DFT results

Calculations on the HfSi/β-Ga$_2$O$_3$(001) interface with r²SCAN yield a γ$_{int}$ of -1.73 J/m2.
Calculations on the V$_3$Pd/Ge(100) interface with r²SCAN yield a γ$_{int}$ of 0.59 J/m2.
Calculations on the TiIr$_3$/GaP(100) interface with r²SCAN yield a γ$_{int}$ of 0.13 J/m2.
With r²SCAN, we obtain for the ScSi/Si(111) interface, with segregated F a γ$_{int}$ of -0.45 J/m2.
With r²SCAN, we obtain for the TiAl$_3$/3C-SiC(100) interface a γ$_{int}$ of 2.18 J/m2.
With r²SCAN, we obtain for the WB$_2$/ZnO(0001) interface a γ$_{int}$ of -0.04 J/m2.
With r²SCAN, we obtain for the TaCr$_2$/c-BN(001) interface a γ$_{int}$ of 4.08 J/m2.
With r²SCAN, we obtain for the TiSb/GaN(0001) interface a γ$_{int}$ of 0.38 J/m2.
Calculations on TaPt3 on InAs(001) with r²SCAN yield a γ$_{int}$ of 1.15 J/m2.
With r²SCAN, we obtain for V2AlC on 6H-SiC(000-1) a γ$_{int}$ of 0.39 J/m2.
With r²SCAN, we obtain for the AuAl$_2$/AlN(000$\bar{1}$) interface a γ$_{int}$ of 1.90 J/m2.
With r²SCAN, we obtain for the Ni/ZnO(10$\bar{1}$0) interface a γ$_{int}$ of 2.00 J/m2.
With r²SCAN, we obtain for the CaSi/Si(100) interface, with segregated Zn a γ$_{int}$ of 0.53 J/m2.
Calculations on the Ca$_3$Au/CdTe(110) interface with r²SCAN yield a γ$_{int}$ of -2.27 J/m2.
Calculations on Y2C on AlGaN2(10-10) with r²SCAN yield a γ$_{int}$ of -1.23 J/m2.
Calculations on the α-FeSi$_2$/GaN(000$\bar{1}$) interface with r²SCAN yield a γ$_{int}$ of 1.07 J/m2.
Calculations on the NbC/Si(111) interface with r²SCAN yield a γ$_{int}$ of 0.89 J/m2.
Calculations on the HfN/3C-SiC(110) interface with r²SCAN yield a γ$_{int}$ of 1.67 J/m2.
Calculations on YC2 on AlN(000-1) with r²SCAN yield a γ$_{int}$ of 1.76 J/m2.
With r²SCAN, we obtain for the Mg$_2$Cu/Si(100) interface a γ$_{int}$ of 0.70 J/m2.
With r²SCAN, we obtain for the Al/ZnO(000$\bar{1}$) interface a γ$_{int}$ of -6.06 J/m2.
Calculations on the Hf$_2$Pd/Ge(111) interface with r²SCAN yield a γ$_{int}$ of 0.13 J/m2.
With r²SCAN, we obtain for the Cr/InGaP$_2$(110) interface a γ$_{int}$ of 1.29 J/m2.
With r²SCAN, we obtain for the Ti/CdTe(001) interface a γ$_{int}$ of 0.11 J/m2.